HSE06 gives Hf1 N4 Zr2 (Cmcm) a calculated band gap Eg of 0.8 eV. r²SCAN+U gives Ag1 F6 Ni3 O2 (P-3m1) a total magnetic moment per atom of 0.2 Bohr magnetons per atom. r²SCANh gives As1 Bi1 Ca2 O6 (Cmc2_1) a calculated band gap Eg of 4.5 eV. r2SCAN predicts that the (110) surface of EuGa4 (I4/mmm) has a surface energy γ of 0.8 J m⁻².